Calculated properties

PBEsol gives Bi substituting for Sn in stannite Cu2HgSnSe4 [I-42m] (1 in 5) (remark: doubtful) a substitution energy of 0.82 eV. PBEsol predicts that Sb substituting for Bi in BiFeO3 [R-3] (1 in 8) has a substitution energy of -0.44 eV. r2SCAN predicts that a Pb-on-Sn substitution (Pb_Sn) (next to 2 Si and 2 Sn) in Ge₃Si₅Sn₄ [Pm] (1 out of 8) has a substitution energy of 0.55 eV. r2SCAN predicts that a Ga-on-Sn substitution (Ga_Sn) (3-fold site) in SSnTe [R3m] (1 out of 8) has a substitution energy of 0.05 eV. HSE06 gives S substituting for O in FrYO2 [P63/mmc] (1 in 16) (remark: doubtful: it includes the strain energy of another functional's geometry) a substitution energy of 1.67 eV. r²SCAN+SOC gives a Cu-on-Au substitution (Cu_Au) (site 1 of 3) in Au₃PtY₄ [Pmm2] (1 out of 12) (remark: doubtful: it includes the strain energy of another functional's geometry) a substitution energy of 1.43 eV. r²SCAN+rVV10 predicts that a Bi-on-Sb substitution (Bi_Sb) (site 4 of 4) in AlAs₂Ga₅Sb₄ [Pmm2] (1 out of 8) has a substitution energy of 0.58 eV. PBEsol gives a Mg-on-Ag substitution (Mg_Ag) in Ag₃S₃SeV [R3m] (1 out of 12) a substitution energy of -1.73 eV. rVV10 gives Te substituting for S (site 2 of 2) in TaS2 [R-3m] (1 in 16) a substitution energy of 1.53 eV. PBEsol predicts that a Pt-on-Ag substitution (Pt_Ag) in AgAu₂ [I4/mmm] (1 out of 9) (remark: doubtful) has a substitution energy of 0.01 eV. PET-OMAD-S (machine-learned potential) gives a Ge-on-As substitution (Ge_As) (next to 2 Al and 2 In) in ordered In₀.₈Al₀.₂P₀.₂As₀.₈ [I4̄m2] (1 out of 12) a substitution energy of 1.21 eV. PBEsol predicts that S substituting for Sb in Th3Sb4 [I-43d] (1 in 16) (remark: doubtful) has a substitution energy of -1.21 eV. MACE-MPA-0 (machine-learned potential) predicts that Zn substituting for Ge in diamond-cubic Ge [Fd-3m] (1 in 54) has a substitution energy of 0.42 eV. PBEsol gives P substituting for N (next to 1 N) in BaWN3 [C2/m] (1 in 18) a substitution energy of 0.46 eV. SevenNet-0 (machine-learned potential) predicts that a S-on-Sb substitution (S_Sb) in indium antimonide [P3m1] (1 out of 18) has a substitution energy of -0.65 eV. r2SCAN predicts that a Cl-on-O substitution (Cl_O) (site 5 of 7) in LaO₇Ti₃ [P2₁/m] (1 out of 28) (remark: doubtful: a missing or small moment may come from starting with too little spin, or none) has a substitution energy of 4.20 eV.